Computed values

compound  symmetry  theory  remark  maximum zone-center phonon frequency (no LO-TO splitting) [cm^-1]
CaAs2 (calcium arsenide)  Pnma, No. 62  PET-OMAD-S (machine-learned potential)  without LO-TO splitting  235
BaTiRhP2 (barium titanium rhodium phosphide)  I-4m2, No. 119  PET-MAD-S 1.6 (machine-learned potential)  without LO-TO splitting  372
W6Mo  C2/m  EAM (force field)  without LO-TO splitting  255
Nb-Fe-Ni compound NbFeNi2  I4/mmm, No. 139  PET-OMat-S (machine-learned potential)  without LO-TO splitting  243